Formula  Case  Theory  Remark  Trap level E_t(+3/+1) referenced to E_V of orthorhombic HfO2 [eV]
near-interface V_O–H defect in the o-HfO2(100)/a-SiO2 stack  d = 0.3 Å from interface 1, in the o-HfO2 region  HISS  one site in one model; the passivant doesn't stay bonded at the defect; its depth differs with its charge; the same calculation in HSE06 missed its lab check  4.04